Simulation summary

With DFT (r2SCAN), we obtain for BaZn2AlSi (I4mm) a Fermi-level density of states of 0.32 per eV per atom.
With r²SCAN+rVV10, we obtain for C4H4Cl6Ga2N2 (P2_1/c, no. 14) a size of the N NMR quadrupolar coupling C_Q of 2.86 MHz and a highest NQR transition frequency for N of 2.41 MHz.